a vacancy of B in free-standing monolayer h-BN by dielectric-dependent range-separated hybrid r2SCAN (remark: such values missed their lab check) => trap level Et − Ev (0/-1) 3.62 eV, ε(0/-1) − E_vac -4.22 eV, trap level Et − Ev (-1/-2) 7.45 eV, ε(-1/-2) − E_vac -0.40 eV
α-Ga2O3 (R-3c), C atom occupying an O lattice site by DD-RSH-CAM (remark: the host's gap may be too wide) => trap level Et − Ev (+4/+2) 3.58 eV, trap depth Ec − Et (+4/+2) 2.32 eV, trap level Et − Ev (+2/-1) 3.86 eV, trap depth Ec − Et (+2/-1) 2.04 eV, trap level Et − Ev (-1/-2) 4.87 eV, trap depth Ec − Et (-1/-2) 1.03 eV
monoclinic HfO2 (P21/c), C on O's site next to interstitial Li, in its lowest form at each charge by DD-r2SCAN (remark: not checked against measurements) => trap level Et − Ev (0/-1) 3.40 eV, ∂(ε(0/-1) − E_VBM)/∂P 19 meV/GPa, linear pressure coefficient of E_CBM − ε(0/-1) -12 meV/GPa
ordered In0.125Al0.875N (Cm), Cd atom occupying an Al lattice site, ordered compound, not a random alloy, Wyckoff site 2a, 4 × N at d_avg = 1.91 Å by DD-RSH-CAM (remark: a lower state may be missing; this method missed its lab check) => trap level Et − Ev (+1/0) 0.56 eV, trap depth Ec − Et (+1/0) 4.67 eV, trap level Et − Ev (0/-1) 1.44 eV, trap depth Ec − Et (0/-1) 3.78 eV
single N-for-O substitution in a low-density model of amorphous InGaZnO4 at 5.53 g/cm³, on a fourfold-coordinated O site with In neighbors at 2.13, 2.16, 2.22 and 2.34 Å in the defect-free host by HSE06 hybrid DFT (remark: a learned potential made the glass; not checked against measurements, and a related check on crystals missed; one site in one model) => trap level Et − Ev (+1/-1) 1.44 eV
beta-YF3, Ge atom occupying an Y lattice site by HSE06 hybrid DFT (remark: the host's gap may be too narrow; this method missed its lab check) => trap level Et − Ev (+1/-1) 4.52 eV, trap depth Ec − Et (+1/-1) 5.74 eV, trap level Et − Ev (-1/-2) 8.61 eV, trap depth Ec − Et (-1/-2) 1.66 eV
MgAl2O4 spinel, F interstitial by DD-RSH-CAM (remark: a lower state may be missing; the host's gap may be too wide; the guest may have taken a host atom's site; this method missed its lab check) => trap level Et − Ev (+1/-1) 4.18 eV, trap depth Ec − Et (+1/-1) 5.05 eV
wurtzite CdSe (P6_3mc), B interstitial by DD-RSH-CAM (remark: a lower state may be missing; spin-orbit coupling matters here, and is left out; this method missed its lab check) => trap level Et − Ev (+3/+1) 1.38 eV, trap depth Ec − Et (+3/+1) 0.72 eV, trap level Et − Ev (+1/0) 1.96 eV, trap depth Ec − Et (+1/0) 0.14 eV
additional ruthenium atom in the amorphous Ta3N5 matrix, most stable site in each amorphous cell, cell-averaged by r2SCAN meta-GGA (remark: not checked against measurements; a learned potential made the glass; charge or spin leaves the guest in some cells) => trap level Et − Ev (+2/+1) 1.33 eV, trap level Et − Ev (+1/0) 1.44 eV
additional lithium atom in the amorphous Al2SiO5 matrix, most stable site in each amorphous cell, cell-averaged by HSE06 on r2SCAN geometries (remark: not checked against measurements; a learned potential made the glass; charge or spin leaves the guest in some cells; an electronic state is unsure) => trap level Et − Ev (+1/0) 5.37 eV
substitutional defect Cd_Sn in an unsupported 1T-SnSe2 sheet one monolayer thick by HSE06 hybrid DFT (remark: a charge is only barely stable; such values missed their lab check) => trap level Et − Ev (0/-1) 1.34 eV, trap depth Ec − Et (0/-1) 0.18 eV, ε(0/-1) − E_vac -5.24 eV, trap level Et − Ev (-1/-2) 1.39 eV, trap depth Ec − Et (-1/-2) 0.13 eV, ε(-1/-2) − E_vac -5.18 eV
diamond cubic Si (Fd-3m), vacancy of Si next to a vacancy of Si, net spin 1 μB at charge +1 and 0 μB at charge 0 by DD-r2SCAN (remark: may be a broken-symmetry spin state) => trap level Et − Ev (+1/0) 0.15 eV, trap depth Ec − Et (+1/0) 1.00 eV
low quartz (SiO2), P atom occupying an O lattice site by G0W0 from r2SCAN + r2SCAN relaxation energies (remark: an unsure finite-size correction; the host's gap may be too narrow; not converged with the cell's size; not checked against measurements) => trap level Et − Ev (+3/+2) 2.06 eV
3R-MoS2, P atom occupying a Mo lattice site by r2SCAN+rVV10 with HSE06 band edges (remark: this method missed its lab check) => trap level Et − Ev (0/-1) 0.36 eV, trap depth Ec − Et (0/-1) 1.07 eV
cubic GaAs, Ir interstitial, N↑ − N↓ equivalent to 1 μB at q = 0 and 0 μB at q = -1 by DD-r2SCAN => trap level Et − Ev (0/-1) 1.06 eV, trap depth Ec − Et (0/-1) 0.29 eV
4H-SiC, Fe atom occupying a Si lattice site, 2b site, CN = 4 (C), d_avg = 1.89 Å by HSE06 hybrid DFT (remark: less sure for a partly filled d or f shell; a charge may not be stable; the host's gap may be too narrow; this method missed its lab check) => trap level Et − Ev (-1/-2) 2.87 eV, trap depth Ec − Et (-1/-2) 0.27 eV